Computed values

Formula, Space group, Functional, Volume per atom [Å3/atom]
Zr₂Zn₂Ag₂InAl, "P4̄m2, No. 115", r²SCAN, 18.0
GaAlB₂As₄, "Pm, No. 6", HSE, 18.1